Calculated properties

Calculations on MgCu$_2$SiTeS$_3$ (space group Pmn2$_1$) with DFT (r2SCAN) yield an energy of mixing ΔE$_{mix}$ (reference states: MgCu$_2$SiS$_4$ and MgCu$_2$SiTe$_4$, both in space group Pmn21) of 45.71 meV/atom.